Calculated properties

According to r2SCAN, KZn2(HPO4)(PO4) (space group P-1) has a C45 of 2.8 GPa, a C46 of 2.9 GPa and a C56 of -0.9 GPa. According to r2SCAN, PdTiO4 (space group I41md, no. 109) has a C11 of 447 GPa, a C12 of 30.4 GPa, a C13 of 175 GPa, a C33 of 421 GPa, a C44 of 110 GPa and a C66 of 17.6 GPa.